{"compound": "In4Al2As5Sb", "space_group": "Cm", "system": "neutral antisite Sb on the As sublattice (SbAs) (site 4 of 5), 36-atom supercell", "method": "HSE", "calculated max. energy gap near E_F [eV]": 0.988, "calculated E_gap (HOMO-LUMO) [eV]": 0.988}
{"compound": "monoclinic zinc tungstate", "system": "(0 0 1) facet, 7.5 Å thick", "method": "HSE06@PBE", "E_vac − E_VBM [eV]": 8.80}